Simulation summary

[SCAN+rVV10] LaCoAl (No. 14), (100) facet, slab thickness = 9.4 Å (remark: doubtful: it includes the strain energy of another functional's geometry): surface energy σ = 1.1 J m-2
[HISS] TlFeBr4 (Pnna), (001) surface, 10.1 Å film (remark: not the ground state; doubtful: it includes the strain energy of another functional's geometry): surface energy σ = 0.0 J m-2
[HLE16] TlNbOF4 (No. 5), (100) facet, slab thickness = 4.6 Å: E_vac − E_CBM = 6.2 eV
[r2SCAN+rVV10] hafnium triselenide (No. 11), Ag_Se (site 2 of 3), 1 in every 24 substituted: calculated gap between the highest occupied and lowest unoccupied levels = 0.000 eV
[r2SCAN+rVV10] defect antifluorite Li6CoO4, N_O, 1 in every 16 substituted: M_tot per cell = 13 Bohr magnetons, highest spin moment of any atom = 2.655 Bohr magnetons
[r2SCAN+D3(BJ)] Ta2WS6 (C2/m): heat of formation = -1.1 eV atom⁻¹
[PBEsol+DMFT] HfZrCoAs, (100) film, about 10 Å thick (on the ordered crystal's own axes), with P for the outermost As: largest paramagnetic-state d-shell local moment at long times = 0.111 Bohr magnetons, maximum instantaneous local moment of a d shell = 1.435 Bohr magnetons, mass enhancement factor = 1.074
[PET-OMat-S (machine-learned potential)] Mg3Ir2Ag (No. 123), (110) facet, slab thickness = 4.5 Å: surface energy σ = 1.2 J m-2
[MS-PBEl] Sr8Bi3SbO2 (No. 38): electron effective mass = 0.22 mₑ
[AM05] PbTi2SnO6 (No. 38), neutral H_i, 30-atom simulation cell (remark: doubtful): M_tot per cell = 0.028 Bohr magnetons, highest spin moment of any atom = 0.007 Bohr magnetons
[mTASK] cobalt phosphosulphide (No. 31), neutral S_P, 24-atom simulation cell: M_tot per cell = 0.942 Bohr magnetons, highest spin moment of any atom = 0.402 Bohr magnetons
[PBEsol] Rh2AgSn4 (No. 166): density of electronic states g(E) within roughly 0.4 eV on either side of the Fermi level = 0.413 states/eV per atom
[r²SCAN] LuScZrO5 (No. 36), neutral V_Sc, 32-atom simulation cell: M_tot per cell = 3 Bohr magnetons, highest spin moment of any atom = 0.708 Bohr magnetons
[LDA] AgInBi (Immm), (001) surface, 11.7 Å film (remark: doubtful): density of electronic states g(E) within roughly 0.2 eV on either side of the Fermi level = 0.576 states/eV per atom
[r2SCAN+rVV10] ScAlTiO5 (No. 36): calculated largest spacing between adjacent energy levels near the Fermi level = 3.756 eV, calculated gap between the highest occupied and lowest unoccupied levels = 3.756 eV
[r2SCAN+SOC] PtPd2Al (No. 140), (101) facet, slab thickness = 4.4 Å: work function Φ = 5.1 eV